Calculated properties

With rev-vdW-DF2, we obtain for Ru(dmbd)(CO)3 adsorbed on Ru(10-15) precovered with 5.9 CO per nm² (1.69 nm² cell, dmbd: 2,3-dimethylbutadiene) (remark: this method missed its lab check on clean surfaces) an E_ad (negative = bound) of -4.36 eV. Calculations on an N vacancy near the interface of SiO2 on Si3N4 (model 2) (2.2 Å into the amorphous Si3N4 from interface 2, at a site bonded to 3 Si) with DFT-HSE06 (remark: one site in one model) yield a net spin moment, q = +3 of 0.00 μB and a minimum Si–Si distance across the vacancy (q = +3) of 3.31 Å. Calculations on a C atom (in C2H5; bonded to 2 H and C, and to Si of the surface) of reacted AlEt3 (split into C4H10AlF (with F from the slab, on F) and C2H5 (on Si)) on fluorine-passivated Si(100)-2×1 surface with a single F on every dimer atom (θ = 0.85 nm⁻²) with r²SCAN on r²SCAN+rVV10 geometries (remark: other products may be lower) yield a ground-state partial charge on C from Bader analysis of -0.71 e, a net Bader charge of the core-ionized carbon atom, core-hole charge included of -1.37 e and a ΔN_Bader of the adsorbate (core-hole state minus ground state, overestimates charge transfer) of 0.30. Calculations on an O atom (bonded to 1 In, 1 Ga and 1 Zn; 3.37 Å from the defect) at an O vacancy holding one H (charge -1; as H on metal; the missing O was bonded to 1 In and 2 Zn; nearest metals Zn at 1.7 Å, Zn at 1.9 Å, In at 2.3 Å, Ga at 3.3 Å and Ga at 3.7 Å) in amorphous mixed oxide of indium, gallium and zinc in the atomic proportions 1:2:1 with DFT-r2SCAN (remark: not checked against measurements; a learned potential made the glass; metals trap two of the electrons, and in HSE06 such forms are almost never as stable as charge +1; without the cell's charged background, about 0.2 eV higher per unit of positive charge; with the core hole its sign may differ) yield an initial-state O 1s core-level binding energy shift relative to the O average in the defect-free film of -0.58 eV and an O 1s binding energy shift without final-state effects, relative to the same atom in the absence of the defect of 0.09 eV. Calculations on subsurface interstitial B under the N-terminated ε-TaN(10-11) surface (B in its lowest-energy position at 2.15–4.3 Å depth, 1.2 atoms nm⁻²) with rev-vdW-DF2 yield a Δz of B from the topmost clean-surface atoms (positive outward) of -3.87 Å, a nearest-neighbor B–N distance of 1.53 Å, a nearest-neighbor B–Ta distance of 2.13 Å and a partial charge on B from Bader analysis of 0.46 e. With DFT-PBEsol, we obtain for magnesium aluminate (MgAl2O4) [Fd-3m, #227] (spinel-type structure, shear on the (111) plane in the [1-10] direction, remaining stresses relaxed to zero) (remark: not checked against measurements; in r2SCAN an instability sets in before the peak) a γ_eng at τ_peak of 42 %. With DFT-r2SCAN, we obtain for zinc-doped ZrO2, monoclinic P21/c polymorph, 3.12% cation-site substitution, 1.56% of O sites vacant as compensation (Zr31ZnO63 SQS supercell, one configuration, matched to the polar phase's (001) plane at +2% biaxial strain, own lowest-energy orientation) (remark: not checked against measurements) a mean static dielectric constant at fixed strain of 19.9, a static out-of-plane κ at fixed strain, long and twofold axes in the film plane of 22.2, a one third of the trace of the optical dielectric tensor of 4.79, a smallest eigenvalue of the static ε_r tensor at zero strain change of 16.9, a second-largest principal static permittivity at constant strain of 20.5 and a maximum principal static dielectric constant, strain-clamped of 22.3. With DD-PBE0 on HSE06 geometries, we obtain for Pd on Ti's site in rutile TiO2 [P42/mnm] (charge +2, spin 1, about Cs symmetry, nucleus: Ti with 6 O at 1.81 to 2.14 Å, 2.14 Å from the atom with the most spin) (remark: not checked against measurements; a lower, rearranged state exists) a C_Q(⁴⁷Ti) of 18.9 MHz.